[the study of a defect (r2SCAN+rVV10, against HSE06's band edges, with one trapped carrier's self-interaction removed)] ZnSeO3 in Pnma, As on Se's site: formation energy of the dopant with the Fermi level at midgap = 0.59 eV
[r2SCAN+rVV10] magnesium indium tin arsenide MgIn2SnAs4 in I-42m: formation energy = -0.38 eV atom⁻¹
[r²SCAN] hafnium tin nitride Hf3Sn2N2 in P-3m1: formation energy = -1.03 eV atom⁻¹
[HSE] strontium zinc nitride SrZn2N2 in P-3m1: cell volume per atom = 13.4 Å³/atom
[the study of doping limits (r2SCAN+rVV10, against HSE06's band edges)] zinc indium aluminum selenide Zn3InAl5Se12 in C2: Fermi-level limit for hole doping, measured upward from the top of the valence band = 1.09 eV, upper limit of the Fermi level under n-type doping, measured down from the CBM = 0.92 eV, minimum of the electron and hole doping limits = 0.92 eV
[HSE06+D3] ordered Mg0.8Cd0.2Te in P6_3/mmc: net magnetic moment μ = 0.00 Bohr magnetons per atom
[r²SCAN] tantalum niobium sulfide TaNbS3 in Cm: shear modulus = 66 GPa, modulus of elasticity = 162 GPa
[r²SCAN] V4Mn5Al intermetallic in P4/m: cell volume per atom = 13.4 Å³/atom